Calculated properties

Compound  Symmetry  Case  Method  Volume [Å³/atom]
B4PAs2Sb  Pmm2  -  r2SCAN meta-GGA  14.2
MoRh2Zn  I4/mmm  -  WC  13.9
Mg2Zn2SSe3  P3m1  -  r2SCAN+D3(BJ)-ATM  23.3
Zr2N2Te  P6_3/mmc  (0001) biaxial strain, ε = +2%  MS-PBEl  17.2
TaW3Nb2  Cmm2  -  r2SCAN+SOC  16.9
Sc3NiAu2  P4/mmm  -  DFT (PBEsol)  17.7
MgY2Cu  P4/mmm  -  HISS  24.9
PNO2F6  Cmmm  2 GPa  rVV10  11.0
Ba2AuSb  Fm-3m  (001) biaxial strain, ε = +1.5%  DFT-LDA  33.0
ordered In0.75Ga0.25As0.25P0.25Sb0.5  Cm  (001) biaxial strain, ε = -1%  PET-OMAD-S (machine-learned potential)  28.7
NaRa2O6Br  Fm-3m  (001) biaxial strain, ε = -1.5%  PET-MAD-S 1.6+D3(BJ) (machine-learned potential)  13.7
InZn  C2/m  -  HISS+SOC  20.6